* monoclinic ZrO2 in P21/c, Se on O's site, charge +3, spin 1/2, on the O site with 3 Zr at a mean 2.09 Å, about C1 symmetry, nucleus: Zr with 6 O at 2.03 to 2.33 Å and 1 Se at 2.98 Å, 2.98 Å from the atom with the most spin: PBEsol on HSE06 geometries (remark: this charge is never the stable one; the isotropic part lacks core polarization) anisotropic component (A∥ − A$_{iso}$)/2 of the ⁹¹Zr hyperfine tensor -5.64 MHz
* ordered Hf$_{0.5}$Zr$_{0.5}$O$_2$ in Pc, no. 7, complex formed by Sc on the Hf site and N on the O site, polar orthorhombic phase, Hf and Zr in alternate (001) planes, charge +1, spin 1/2, on the O site with 2 Hf and 1 Zr at a mean 2.11 Å, about C1 symmetry, nucleus: Zr with 7 O at 2.04 to 2.44 Å, 3.25 Å from the atom with the most spin: PBEsol on HSE06 geometries (remark: the isotropic part lacks core polarization) anisotropic component (A∥ − A$_{iso}$)/2 of the ⁹¹Zr hyperfine tensor -2.59 MHz